Simulation summary

r2SCAN+rVV10 predicts that monoclinic C10H13ClN2O4S in C2/m has a field gradient Vzz (S) of 1.98 ×10²¹ V/m², a field gradient's asymmetry (S) of 0.49, a quadrupole coupling size (S) of 3.32 MHz, a highest NQR line (S) of 1.72 MHz, a field gradient Vzz (Cl) of 35.5 ×10²¹ V/m² and a field gradient's asymmetry (Cl) of 0.09.

r²SCAN predicts that triclinic Nd2(C2O4)(HPO3)2·4H2O in P-1 has an elastic constant (C24) of 7.2 GPa, an elastic constant (C25) of 4.1 GPa, an elastic constant (C26) of -12.9 GPa, an elastic constant (C34) of 5.3 GPa, an elastic constant (C35) of 12.1 GPa and an elastic constant (C36) of -3.5 GPa.

r²SCAN predicts that tetragonal Sc5Co2IrIn2 intermetallic in P4/mbm has a states at the Fermi level per eV per atom of its element (Sc 3d) of 0.56, a states at the Fermi level per eV per atom of its element (Co 3d) of 0.36, a states at the Fermi level per eV per atom of its element (Ir 5d) of 0.12, a states at the Fermi level per eV per atom of its element (In 5s) of 0.029 and a states at the Fermi level per eV per atom of its element (In 5p) of 0.33.

r²SCAN predicts that orthorhombic V6Mo5Al intermetallic in Immm has a reflectance (450 nm) of 57 %, a reflectance (550 nm) of 60 %, a reflectance (633 nm) of 63 % and a reflectance (650 nm) of 63 %.